First-principles data

ωB97M-V//ωB97X-D3(BJ) predicts that the gas-phase dissociation ClNO2⁻ (much stretched) → ClNO⁻ (as loosely held pieces) + O (remark: not checked against measurements) has a D(0 K) of 3.35 eV. rev-vdW-DF2 gives the reaction cod* → cyclo[CCH2CH2CHCHCH2CH2CH]* + H* on Ru(0001) (cod: 1,5-cyclooctadiene) (remark: this method missed its lab check) a forward barrier E_a,fwd, referenced to the adsorbed reactant of 0.15 eV and an E_a,app (from the gas-phase reactant) of -2.21 eV. PBEsol on HSE06 geometries gives an O_i center in wurtzite zinc oxide (charge +1, spin 1/2, about C1 symmetry, nucleus: Zn with 4 O at 1.92 to 2.10 Å, 2.1 Å from the atom with the most spin) (remark: the isotropic part lacks core polarization) an isotropic part of the zinc-67 hyperfine coupling of -7.54 MHz and an axial hyperfine parameter b(⁶⁷Zn) (where A∥ = a + 2b) of 3.29 MHz. ωB97M-V/SMD//B3LYP-D4 with no outer waters gives aqueous [In(H3SiO4)(H2O)5]²⁺ (octahedral, singlet, ligand bound by 1 O, protonated at O ×3; ligand, in any protonation state: silicate) an In IAO atomic charge of 1.70 e, an IAO charge on the H3SiO4 ligand of -0.54 e, a mean IAO partial charge on the H₂O ligands of 0.17 e and a q_IAO(most positive H) of 0.448 e. DFT-LDA gives wurtzite AlN co-doped with Mg (25% of cation sites) and Ta (12.5% of cation sites) ((0001) film, ε_xx = ε_yy = -1%, single SQS cell (Al30Mg12Ta6N48)) (remark: the same calculation in r2SCAN+rVV10 missed its lab check) an ε_∞,⊥ of 5.12 and an electronic dielectric constant along [0001] of 5.55. HSE06 on r²SCAN geometries predicts that an In atom (neighbours O at 2.01, 2.03, 2.05 and 2.14 Å; nearest metal Zn at 2.86 Å; 2.47 Å from the defect) at an O vacancy (charge +2; the missing O was bonded to 1 In, 1 Ga and 2 Zn; nearest metals Zn at 2.1 Å, Zn at 2.3 Å, In at 2.5 Å, Zn at 3.0 Å and Ga at 3.1 Å) in a-InGaZnO4 cooled at a rate of 3 × 10¹² K/s (remark: such values missed their lab check, which had only other elements; a learned potential made the glass; includes a lasting rearrangement of the glass) has a ¹¹⁵In NMR quadrupolar coupling parameter C_Q of 279 MHz and an asymmetry η_Q of the quadrupole coupling tensor of 0.55. DFT-LDA predicts that a SrTiO3/LaScO3 superlattice (perovskite structure, (111) orientation) (alternating 2 and 2 cation layers, stress-free, space group P1, pseudocubic axes with a ≤ b ≤ c) (remark: not checked against measurements) has a cell length a of 3.919 Å, a lattice parameter b of 3.927 Å, a lattice parameter c of 3.932 Å, a unit-cell volume per formula unit (V/Z) of 60.51 Å3 and an average bond angle at anions shared by neighboring octahedra of 157.0 °. B3LYP-D4/C-PCM gives the first transition state in the aqueous cleavage of the Si-F bond of Si(OSiH3)2(OH)-F (a cluster model of fluorinated SiO2) by acid hydrolysis with H3O⁺ (3 further explicit waters, etchant at 1 mol/L, associative path; at this point: Si-O forms) a distance between the central Si and the leaving F of 1.648 Å, an imag. freq. (abs. value) of 150 1/cm, an incipient Si–O bond length of 2.337 Å and an angle between the forming bond and the leaving-group bond of 178 °. HSE06 (partly with r²SCAN force constants) + T-matrix predicts that a Hf_Si center in 4H-silicon carbide (polytype 4H, cubic (k) Si lattice site, charge state 0) (remark: not checked against measurements; from a small supercell, whose images affect the defect strongly) has a resonance frequency for phonon scattering of 3.2 THz. ωB97X-D3(BJ) gives the reactant complex of the gas-phase ligand exchange Ir(EtCp)(chd) + Al(CH3)3 → Ir(CH3)(chd) + Al(EtCp)(CH3)2 (singlet; chd: 1,3-cyclohexadiene) an Ir–C distance (bond broken in the reaction) of 2.20 Å, a Mayer bond order (MBO) of the Ir–C bond cleaved during the reaction of 2.11, an Al–C distance (bond broken in the reaction) of 1.98 Å, a Mayer bond order (MBO) of the Al–C bond cleaved during the reaction of 1.07, an Ir–C distance (bond formed in the reaction) of 3.82 Å and a Mayer bond index of the Ir-C bond that the reaction creates of 0.00. r²SCAN predicts that an O atom (bonded to 1 Ga and 2 Zn; 3.24 Å from the defect) at interstitial H (charge +1; as a hydroxyl; nearest metals Zn at 2.5 Å, Zn at 2.5 Å, Zn at 2.5 Å, In at 2.6 Å and Zn at 3.1 Å) in amorphous phase of In-Ga-Zn-O with 1:3:6 cation stoichiometry (remark: such values missed their lab check; a learned potential made the glass) has an electric quadrupole coupling constant C_Q of the O-17 nucleus of 5.20 MHz and an asymmetry η_Q of the quadrupole coupling tensor of 0.62. ωB97X-D3(BJ) gives the gas-phase reaction HfI4 + cyclo[NHSiH2NHSiH2] → Hf(NHSiH2NHSiH2I)I3 (second reactant: a molecular model of a silazane ring of two Si; surface modeled: silicon nitride) (remark: the new group bends back onto the metal, which a surface may not allow) a Hf–I distance in the product (broken bond) of 5.75 Å, a Mayer bond order (MBO) of the cleaved Hf–I bond in the product of 0.00, a newly formed Hf–N bond distance in the product of 2.03 Å, a Mayer bond order (MBO) of the newly formed Hf–N bond in the product of 1.10, a newly formed Si–I bond distance in the product of 2.43 Å and a Mayer bond order (MBO) of the newly formed Si–I bond in the product of 1.13. r²SCAN + transition-state theory with a kT/h prefactor gives a regular Al-O bond near the interface of orthorhombic Hf0.5Zr0.5O2(100) on amorphous Al2O3 (1.1 Å into the amorphous Al2O3 from interface 1, total charge 0, reaction: Al-O + H2 → Al-H + H-O) (remark: one path at one site in one model; an end point may not be fully relaxed; not checked against measurements) a decadic logarithm of the forward rate constant in 1/s, corrected for zero-point energy, at 125 °C of 3.7, a decadic logarithm of the forward rate constant in 1/s, corrected for zero-point energy, at 400 °C of 7.7, a decadic logarithm of the ZPVE-corrected rate constant of the reverse reaction in s⁻¹ at 125 °C of 8.3 and a decadic logarithm of the ZPVE-corrected rate constant of the reverse reaction in s⁻¹ at 400 °C of 10.4. transition-state theory on RPBE//r²SCAN+rVV10 predicts that the reaction Cl* + H* → HCl(g) (recombinative desorption) with one atom from each of two neighbouring top atoms that aren't dimerised (SiH-Cl and SiH-H) on Si(001)-2×1:H (otherwise fully H-covered) at −3.0% in-plane strain (in-plane supercell area 2.22 nm²) (remark: r2SCAN+rVV10 missed its lab check on barriers; a lower path may exist) has a lg(k/s⁻¹) at 400 °C of -0.8, a lg(k/s⁻¹) at 600 °C of 2.4, a lg(k/s⁻¹) at 800 °C of 4.3 and a lg(k/s⁻¹) at 1000 °C of 5.7. ωB97M-V/SMD//B3LYP-D4 gives the third transition state in the aqueous cleavage of the Sn-O bond of Sn(OH)3-OSn(OH)3 (a cluster model of SnO2) by F⁻ (4 further explicit waters, etchant at 1 mol/L, a path on which the metal first binds the new group; at this point: Sn-O breaks) a Sn-O Wiberg bond order (bond to the leaving group) of 0.03, a net atomic charge of the tin centre from intrinsic atomic orbitals of 1.99 e and an intrinsic atomic orbital (IAO) charge of the departing oxygen of -0.92 e. rev-vdW-DF2 on r²SCAN+rVV10 geometries predicts that one H2 molecule in densified a-SiO2 (single-cell bottleneck in a ring containing 10 silicon and 10 oxygen atoms, center-to-nearest-atom distance 2.13 Å in the pristine glass, closest approach 2.19 Å between H and O) (remark: not checked against measurements; the glass is a bond-switching model) has a permeation barrier (highest point on the lowest-barrier path through the glass, relative to the free gas) of 0.56 eV and an activation energy for diffusion, from the most stable site to the top of the easiest path through the glass of 0.72 eV.